Q: What does r2SCAN give for filled skutterudite EuFe<sub>4</sub>P<sub>12</sub>?
A: The energy of formation is -0.52 eV per atom.

Task: estimate the r²SCAN+D4 result for Hg<sub>3</sub>O<sub>2</sub> (No. 155).
Answer: energy of formation -0.22 eV per atom

Q: What does r2SCAN give for WFeSi (No. 216)?
A: The energy of formation is -0.16 eV per atom.

When LiOH (P4/nmm) is measured, the formation enthalpy is -484.93 kJ/mol (298.15 K).
Task: estimate the r²SCAN+rVV10 result for anhydrous lithium hydroxide (LiOH) (No. 129).
Answer: energy of formation -1.66 eV per atom

Task: estimate the r²SCAN+U result for Sr<sub>6</sub>PbFe<sub>4</sub>O<sub>10</sub>Br<sub>4</sub>Cl<sub>2</sub> (No. 115).
Answer: energy of formation -2.31 eV per atom

Q: What does r2SCAN give for PdAu3Sb4 (P-3m1)?
A: The energy of formation is -0.10 eV per atom.

Task: estimate the r²SCANh result for sodium auride (NaAu) (No. 225).
Answer: energy of formation -0.13 eV per atom

Task: estimate the r2SCAN result for BaPt3O4 (Pm-3n).
Answer: energy of formation -1.07 eV per atom